{"formula": "Pr7C3I10", "sg": "P-1", "xc": "r2SCAN+rVV10", "nearest neighbours (C–C) [Å]": 1.39, "nearest neighbours (Pr–C) [Å]": 2.32, "nearest neighbours (Pr–I) [Å]": 3.13}